First-principles data

TiAu$_{4}$S$_{4}$ (I$\bar{4}$2m) by DFT (PBE) (remark: doubtful: it includes the strain energy of another functional's geometry) → ΔH$_{f}$ -0.24 eV/atom
ordered ZnS$_{0.25}$Se$_{0.75}$ (Pmm2) by PET-OMAD-S (machine-learned potential) (remark: doubtful: it includes the strain energy of another functional's geometry) → ΔH$_{f}$ -0.38 eV/atom